Simulation summary

| formula | space group | system | method | Seebeck coefficient at 600 K and a carrier concentration of 1e+18 cm⁻³ [uV/K] | Seebeck coefficient at 600 K and a carrier concentration of 1e+19 cm⁻³ [uV/K] | Seebeck coefficient at 600 K and a carrier concentration of 1e+20 cm⁻³ [uV/K] | Seebeck coefficient at 600 K and a carrier concentration of 1e+21 cm⁻³ [uV/K] |
|---|---|---|---|---|---|---|---|
| BaSeS2 | P-42_1m | valence-band holes | r²SCAN + SOC | 709 | 511 | 318 | 151 |